## otherwise Cl-covered Si(001)-2×1, reaction Si2H6(g) → Si2H5* + H* (dissociative adsorption) at the two atoms of one dimer (bare Si and bare Si), 2.36 nm² cell
transition-state theory on HSE06-D3(BJ)//r2SCAN+rVV10 with a ωB97M-V cluster correction results
remark: r2SCAN+rVV10 missed its lab check on barriers
log₁₀ of the first-order rate constant for reaction from the adsorbed state, in s⁻¹, at 800 °C: 10.8
log₁₀ of the first-order rate constant for reaction from the adsorbed state, in s⁻¹, at 1000 °C: 11.1

## (110)-oriented germanium in which every top surface atom carries one H atom, etch step (*Ge)(*GeH)GeF2 + HF(g) + H2O(g) → (*Ge)GeF3 + *GeH2 + H2O(g) (HF breaking the Ge-Ge chain bond, with H2O as the proton's relay; once the site has reacted with 1 HF), cell area 1.36 nm²
transition-state theory on rev-vdW-DF2//r2SCAN+rVV10 results
remark: r2SCAN+rVV10 missed its lab check on barriers
base-10 logarithm of the first-order rate constant in s⁻¹ for reaction of the adsorbed reactant at 25 °C: -12.1
base-10 logarithm of the first-order rate constant in s⁻¹ for reaction of the adsorbed reactant at 250 °C: -2.1
base-10 logarithm of the first-order rate constant in s⁻¹ for reaction of the adsorbed reactant at 600 °C: 3.2

## β-Si$_3$N$_4$(0001) with NH$_2$ and NH coverages of 6.0 and 6.0 nm⁻², etch step (*N)2(*NH)Zr(NH2) + HF(g) → (*N)2(*NH)ZrF + NH3(g) (HF replacing NH2; Zr in place of the reacting Si atom; the site also has a dative bond to *NH), cell area 1.50 nm²
transition-state theory on HSE06-D3(BJ)//r2SCAN+rVV10 with a ωB97M-V cluster correction results
remark: r2SCAN+rVV10 missed its lab check on barriers; a barrierless path may exist; a higher saddle may lie on the way; the products lie above the transition state; the saddle covers only a later part of the step; the saddle may be that of another motion
base-10 logarithm of the rate constant k (s⁻¹) for crossing the activation barrier from the initial state of the reaction path at 25 °C: 7.9
base-10 logarithm of the rate constant k (s⁻¹) for crossing the activation barrier from the initial state of the reaction path at 250 °C: 10.0
base-10 logarithm of the rate constant k (s⁻¹) for crossing the activation barrier from the initial state of the reaction path at 600 °C: 11.1

## hydroxylated (0001) surface of α-Al$_2$O$_3$ with a bridging OH density of 15.3 nm⁻², reaction O-H* + HfCl4 → O-HfCl3* + HCl (first ligand exchange), 1.37 nm² supercell
transition-state theory on r2SCAN+rVV10 results
remark: this method missed its lab check on barriers
log₁₀ of the first-order rate constant for reaction from the adsorbed state, in s⁻¹, at 100 °C: 0.2
log₁₀ of the first-order rate constant for reaction from the adsorbed state, in s⁻¹, at 200 °C: 3.0
log₁₀ of the first-order rate constant for reaction from the adsorbed state, in s⁻¹, at 300 °C: 4.8
log₁₀ of the first-order rate constant for reaction from the adsorbed state, in s⁻¹, at 400 °C: 6.0

## clean Si(001)-(2×1) apart from the reaction site, reaction H* + H* → H2(g) (recombinative desorption) at neighbouring atoms of two dimers in one row (Si-H and Sn-H), 2.36 nm² supercell
transition-state theory on rev-vdW-DF2//r2SCAN+rVV10 results
remark: r2SCAN+rVV10 missed its lab check on barriers; a state with two lone dangling bonds may have a lower, spin-polarized form
log₁₀ of the first-order rate constant for barrier crossing at 400 °C, in s⁻¹: 5.1
log₁₀ of the first-order rate constant for barrier crossing at 600 °C, in s⁻¹: 7.0
log₁₀ of the first-order rate constant for barrier crossing at 800 °C, in s⁻¹: 8.2
log₁₀ of the first-order rate constant for barrier crossing at 1000 °C, in s⁻¹: 9.0

## α-cristobalite SiO$_2$(101) surface with a single-silanol density of 4.9 nm⁻², reaction O-Hf(OEt)3* → O-HfH(OEt)2* + MeCH=O (β-hydride elimination; following O-H* + Hf(OEt)4 → O-Hf(OEt)3* + EtOH; the grafted Hf is bonded to one O and one OH of the surface), 1.63 nm² supercell
transition-state theory on r2SCAN+rVV10 results
remark: not checked against measurements; the products lie above the transition state; the saddle may be that of another motion
log₁₀ of the first-order rate constant for barrier crossing at 100 °C, in s⁻¹: -12.6
log₁₀ of the first-order rate constant for barrier crossing at 200 °C, in s⁻¹: -7.3
log₁₀ of the first-order rate constant for barrier crossing at 300 °C, in s⁻¹: -3.8
log₁₀ of the first-order rate constant for barrier crossing at 400 °C, in s⁻¹: -1.3

## clean Si(001)-2x1, reaction GeH4(g) → GeH3* + H* (dissociative adsorption) at neighbouring atoms of two dimers in one row (bare Ge and bare Ge), 2.36 nm² supercell
transition-state theory on rev-vdW-DF2//r2SCAN+rVV10 results
remark: r2SCAN+rVV10 missed its lab check on barriers; a state with two lone dangling bonds may have a lower, spin-polarized form
log₁₀ of the first-order rate constant for reaction from the adsorbed state, in s⁻¹, at 800 °C: 9.3
log₁₀ of the first-order rate constant for reaction from the adsorbed state, in s⁻¹, at 1000 °C: 9.7

## hydroxylated monoclinic HfO2(-111), with 2.3 terminal OH and 2.3 bridging OH per nm², reaction O-Hf(NEtMe)3* → O-Hf(NEtMe)(NMeCHMe)* + HNEtMe (hydrogen transfer between ligands; following O-H* + Hf(NEtMe)4 → O-Hf(NEtMe)3* + HNEtMe; the grafted Hf is bonded to two O of the surface), 1.31 nm² cell
transition-state theory on ωB97M-V//r2SCAN+rVV10 results
remark: not checked against measurements; the products lie above the transition state
log₁₀ of the first-order rate constant for crossing the barrier from the start of the path, in s⁻¹, at 100 °C: -9.4
log₁₀ of the first-order rate constant for crossing the barrier from the start of the path, in s⁻¹, at 200 °C: -4.6
log₁₀ of the first-order rate constant for crossing the barrier from the start of the path, in s⁻¹, at 300 °C: -1.5
log₁₀ of the first-order rate constant for crossing the barrier from the start of the path, in s⁻¹, at 400 °C: 0.7